Simulation summary

Formula  System  Method  Remark  Gibbs energy barrier at 25 °C (largest rise from the reactants or any minimum reached first) [kJ/mol]
the aqueous cleavage of the Ge-H bond of Ge(GeH3)2F-H (a cluster model of germanium) by OH⁻  3 further explicit waters, etchant at 1 mol/L, an alternative to the lowest path found, associative path  ωB97M-V/SMD//B3LYP-D4  this method missed its lab check; ωB97M-V's barriers for Ge and SiGe are far above those from measured etch rates  102.6
aqueous Sn(OH)3-OSn(OH)3 + HF2⁻ reaction (Sn–O cleavage, SnO2 cluster model)  no further explicit waters, etchant at 1 mol/L, an alternative to the lowest path found, a path on which the metal first binds the new group  r²SCAN-D4/SMD//B3LYP-D4  this method missed its lab check; the metal has fewer neighbors than in many solids, so may react far more easily than its film; the metal may hold too few waters; with so few waters the separated reactants lie too high, so the etchant seems too reactive; ωB97M-V's barriers on metals are below measured ones; forms with a further bridge, which can be much lower, were left out  107.4